Computed values

| crystal | space group | case | method | remark | barrier to splitting adsorbed H2O in r2SCAN [eV] | transition-state energy for splitting H2O in r2SCAN [eV] | energy of H2O's fragments side by side in r2SCAN [eV] |
|---|---|---|---|---|---|---|---|
| HfN | P6_3/mmc | (10-10)-oriented surface | DFT-r2SCAN | on (10−10), next to Hf | 0.22 | -0.645 | -4.11 |